Na-doped Σ3 (111)[1-10] symmetric tilt grain boundary of fcc Cu, one impurity atom per 0.66 nm²
functional: r2SCAN
remark: not checked against measurements
free-surface segregation energy from a substitutional site in bulk Cu (negative if bound) (solute at its most stable site on either fracture surface): -2.59 eV

Se at the Cu(111)/TiN(111) coincidence interface with N-terminated TiN, Γ = 1/0.66 atoms/nm², 4:3 interface supercell, twisted by 30°, TiN lattice strained -2.4% and -2.4%
functional: r2SCAN
remark: not checked against measurements; an idealized interface, with no sites tried inside the TiN
free-surface segregation energy from a substitutional site in bulk Cu (negative if bound) (solute on the Cu fracture surface): -2.35 eV